Simulation summary

We ran LC-ωPBE-D3(BJ)/SMD//B3LYP-D4 on the H2SO4-facilitated splitting of the Si–N linkage of Si(OH)3-N(SiH3)2 (a molecular model of silicon nitride) by water in aqueous media (associative mechanism, 3 additional explicit waters, preformed etchant complex at 1 mol/L) (remark: this method missed its lab check) and found that its relative free energy of the product complex (PC) at 25 °C, with the sum of the isolated reactants set to zero is -12.9 kJ/mol.

We ran PBE0-D3(BJ)/SMD//B3LYP-D4 on Si–O bond cleavage in Si(OSiH3)(OH)2-OH (a cluster model of SiO2) by H2PO4⁻ in aqueous solution (plus 3 explicit H2O, etchant conc. 1 M, proceeding associatively) (remark: this method missed its lab check) and found that its relative free energy of the product complex (PC) at 25 °C, with the sum of the isolated reactants set to zero is -6.4 kJ/mol.